Simulation summary

Calculations on orthorhombic Ba2MnTaO6 (Pnma) with r2SCAN+U yield a volume per atom of 13.4 Å3/atom.
Calculations on BaMgGa3 (I-4m2) with r²SCAN yield a magnitude of e²qQ/h at the Mg site of 6.69 MHz and a position of the highest-frequency peak in the magnesium NQR spectrum of 2.01 MHz.
With r²SCAN, we obtain for orthorhombic Sc4NTe3 (Cmmm) a volume per atom of 21.8 Å3/atom.
Calculations on monoclinic RuO4 (C2/c) with r2SCAN + SOC yield a spin-orbit-induced spin splitting in the valence band of 0.00 meV, a valence-band spin-splitting strength αv of 0.00 eV Å, a spin-splitting energy ΔE (CB) of 0.00 meV and a CB spin-splitting coefficient α of 0.00 eV Å.